Crystal, Space group, Functional, Alloy formation enthalpy from the Fm-3m parent compounds TiMn2Al and TaMn2Al [meV per atom]
TaTi3Mn8Al4, "Pm-3m, No. 221", DFT-PBEsol, -0.087